First-principles data

compound & symmetry & theory & remark & energy of mixing from Ta2WTe6 and Ta2WS6 in the C2/m structure [meV/atom] \\
\hline
Ta$_2$WTeS$_5$ & Cm & SG4 & doubtful: it includes the strain energy of another functional's geometry & -15.16 \\
Ta$_2$WTe$_4$S$_2$ & Cm & SG4 & doubtful: it includes the strain energy of another functional's geometry & 8.581 \\